Calculated properties

When the (0001) surface of Li2ZnSi (space group P63/mmc) (4.1 Å film) is calculated with HSE06, the ionization energy is 2.1 eV.

We ran r²SCAN+SOC on the (11-20) surface of SrCuP (space group P-6m2, No. 187) (t_film = 6.1 Å) and found that its ionization energy is 3.5 eV.

We ran r²SCAN on the (110) surface of M-YTaO4 (space group C2/c) (4.7 Å film) and found that its ionization energy is 6.5 eV.

When an isolated sheet of MnBr2 (space group P6_3mc, No. 186) (N = 3 layers) is calculated with EV93, the ionization energy is 5.7 eV.